Calculated properties

YNiGa (Pnma, No. 62)
functional: r²SCAN
incompressibility: 99 GPa

AgGaP2Se6 (Pbca, No. 61)
functional: r2SCAN+rVV10
incompressibility: 20 GPa

Ti4Cr2Ge5 (Ibam)
functional: r²SCAN
incompressibility: 120 GPa

CdNb2O6 (Pbcn)
functional: r²SCAN
incompressibility: 143 GPa

TlLa2I2 (R-3m)
functional: r2SCAN+rVV10
incompressibility: 22 GPa

La3Cu3Bi4 (I-43d)
functional: r2SCAN+rVV10
incompressibility: 71 GPa

Ti6Sn2P (P-62m, No. 189)
functional: r²SCAN
incompressibility: 128 GPa

CaNi3 (R-3m, No. 166)
functional: LDA
incompressibility: 137 GPa

Y3SiN2 (P63/mmc)
functional: r²SCAN
incompressibility: 127 GPa

güggenite (Cu2MgO3)
functional: r2SCAN+rVV10
incompressibility: 117 GPa

Pd8ReSe15 (P1, No. 1)
functional: r2SCAN+rVV10
incompressibility: 73 GPa

In2BiAs (I-42d, No. 122)
functional: r²SCAN
incompressibility: 45 GPa

Si4AsTe5 (Immm, No. 71)
functional: r2SCAN+rVV10
incompressibility: 61 GPa

Zr2Co2Pb (P4/mbm, No. 127)
functional: r²SCAN
incompressibility: 124 GPa

Sr3AlSbO7 (I4mm, No. 107)
functional: r²SCAN
incompressibility: 121 GPa

Y16Bi15CrO48 (P1, No. 1)
functional: r²SCAN
incompressibility: 48 GPa